DFT results

When the LaTi2TaO8(100) surface in I-4m2, no. 119 (d_slab = 3.5 Å) is calculated with PBE, the γ_surf is 0.56 J/m².